Calculated properties

| formula | space group | system | method | polycrystalline shear wave velocity [km s⁻¹] | Debye characteristic temperature from elastic data [K] | measured |
|---|---|---|---|---|---|---|
| Cu2ZnGeTe4 | Aem2 | - | MACE-MPA-0 (machine-learned potential) | 1.748 | 191.2 | - |
| FePdP | P4/nmm | - | rVV10 | 2.363 | 335.5 | - |
| SnFI | Pnma | - | rVV10 | 1.275 | 142.4 | - |
| HfFe4Al8 | I4/mmm | external pressure of 5 GPa | PBEsol | 4.258 | 594.1 | - |
| MgZrPd2 | P63/mmc | - | r2SCAN | 2.258 | 289.6 | - |
| GdCoIn5 | P4/mmm | - | PBEsol | 2.205 | 262.3 | - |
| CdFe2O4 | Imma | lattice parameters set to MgFe2O4 values | HSE06 | 3.034 | 467.8 | - |
| LaSeH | P-6m2 | - | PBEsol | 2.871 | 354.1 | - |
| MgHg2ZnSe4 | Ama2 | - | MACE-MPA-0 (machine-learned potential) | 1.618 | 177.9 | - |
| MnCoPt2Ni2 | P2/m | - | PBEsol | 2.605 | 374.0 | - |
| V2Cu | Fmmm | - | SG4 | 2.803 | 405.1 | - |
| Zr3CrAl3Si2 | P-62m | - | PBEsol | 3.953 | 512.6 | - |
| Sc2Co4SnGe | P4/nmm | - | r2SCAN | 3.303 | 455.6 | - |
| Cu2ZnBr2I2 | P1 | - | HSE06 | 1.480 | 158.8 | - |
| Ti2CrIr2CuGa2 | Fmm2 | - | MACE-MPA-0 (machine-learned potential) | 2.530 | 350.2 | - |
| Ni3Fe | I4/mmm | - | PBEsol | 3.434 | 519.6 | Ni3Fe (phase not stated): Debye temperature 400 K (calorimetric, approximate value, specific heat) |
| HfSiGe2O8 | C2/m | - | r2SCAN | 4.590 | 713.8 | - |
| CuCdGaS3 | Cm | P1-ordered, unlike-pair fraction 57% | SevenNet-0 (machine-learned potential) | 2.231 | 269.1 | - |
| VRuCoPd | Pmmm | - | PBEsol | 3.792 | 540.3 | - |
| Ca2Mg2SiGe | Cm | - | MACE-MPA-0 (machine-learned potential) | 3.627 | 419.1 | - |
| Ni2AgPb | P4/mmm | - | MACE-MPA-0 (machine-learned potential) | 1.685 | 225.2 | - |
| PbCrF4 | C2/m | - | r2SCAN | 1.911 | 255.1 | - |
| FeSn2 | Fddd | - | r2SCAN | 2.216 | 272.2 | - |
| SrCaNI | P-6m2 | - | HSE06 | 2.567 | 290.8 | - |